Simulation summary

## the aqueous oxidation of the Ge-Ge bond of Ge(GeH3)3-GeH3 (a cluster model of germanium) by peracetic acid with HF, 3 further explicit waters, etchant at 1 mol/L, its parts already together, one-step oxidation
ωB97M-V/C-PCM//B3LYP-D4 results
remark: this method missed its lab check; the change with temperature is unreliable; B3LYP-D4 and ωB97M-V disagree, so the saddle may be misplaced; probably too high, as this functional overestimates saddles with a long O-O bond; ωB97M-V's barriers for Ge and SiGe are far above those from measured etch rates
log10 of the Eyring rate per bond in s⁻¹ (80 °C, 1 mol/L of preassociated etchant): -12.6

## Ti silicate Ti-O scission by HF with H3O⁺ (aqueous, cluster model TiF3-OSi(OH)3), microsolvated by 3 additional H2O, c(preassociated etchant) = 1 mol/L, entering ligand first adds to the metal center
PBE0-D3(BJ)/SMD//B3LYP-D4 results
remark: this method missed its lab check; the change with temperature is unreliable; the metal has fewer neighbors than in many solids, so may react far more easily than its film; the metal may hold too few waters; ωB97M-V's barriers on metals are below measured ones; forms with a further bridge, which can be much lower, were left out
log10 of the Eyring rate per bond in s⁻¹ (80 °C, 1 mol/L of preassociated etchant): 8.6

## aqueous-phase acidic hydrolysis of the silicon–nitrogen bond by H3O⁺ in silicon nitride modeled as the Si(OH)3-NHSi(NH2)3 cluster, 3 added explicit waters, c(etchant) = 1 mol/L, along the associative path
ωB97M-V/C-PCM//B3LYP-D4 results
remark: this method missed its lab check; the change with temperature is unreliable; ωB97M-V's Si-N barriers are far below those from measured etch rates
log10 of the Eyring rate per bond in s⁻¹ (80 °C, 1 mol/L of etchant): 4.8
log10 of the Eyring rate per bond in s⁻¹ (160 °C, 1 mol/L of etchant): 6.2

## Si–O bond cleavage in Si(OSiH3)2(OH)-OH (a cluster model of SiO2) by H2F3⁻ in aqueous solution, 3 added explicit waters, c(etchant) = 1 mol/L, along the associative path
r2SCAN-D4/SMD//B3LYP-D4 results
remark: this method missed its lab check; the change with temperature is unreliable
log10 of the Eyring rate per bond in s⁻¹ (80 °C, 1 mol/L of etchant): 4.4